Compound & Case & Method & Remark & Result \\
\hline
H-terminated Si(001)-(2×1) under −3.0% in-plane strain & reaction Si2H6(g) + H* → SiH3* + SiH4(g) (exchange with a surface group; the molecule's Si atom gives one of its own H atoms to the leaving group, and takes the surface's) at a surface Si atom, 2.22 nm² supercell & transition-state theory on ωB97M-V//r²SCAN+rVV10 with a CCSD(T) cluster correction & not checked against measurements & log10 of the rate constant of crossing the barrier in s⁻¹ (from the adsorbed state, 800 °C) 3.7; log10 of the rate constant of crossing the barrier in s⁻¹ (from the adsorbed state, 1000 °C) 5.1 \\
InGaZnO₄ in a low-density amorphous state at 5.24 g/cm³ & Ga atom (bonded to 4 O; 3.58 Å from the defect) at interstitial H (charge +1; as a hydroxyl; nearest metals Ga at 2.5 Å, Zn at 2.7 Å, In at 2.9 Å, Ga at 3.0 Å and In at 3.0 Å) & HSE06 on r²SCAN geometries & such values missed their lab check; a learned potential made the glass & quadrupole coupling C_Q of ⁷¹Ga 12.3 MHz \\